compound  symmetry  method  plasma energy [eV]  root mean square (RMS) electron velocity on the Fermi surface [×10⁵ m/s]  electrical resistivity times electron MFP [×10⁻¹⁶ Ω m²]  min. plasma freq. [eV]  largest intraband plasma frequency [eV]  ρλ product along the best axis [×10⁻¹⁶ Ω m²]
NiPt3Ge2  Ibam  r²SCAN  2.96  4.94  30.7  2.57  3.33  22.4
KCu2SnF8  P-1  r2SCAN+U  0.42  0.58  175  0.18  0.62  88.0
Y4Rh2Pt  R-3m  r²SCAN  4.00  5.55  17.5  3.85  4.07  17.1
Er3Cu4Si4  Immm  r²SCAN  3.25  5.77  29.2  2.49  4.02  21.0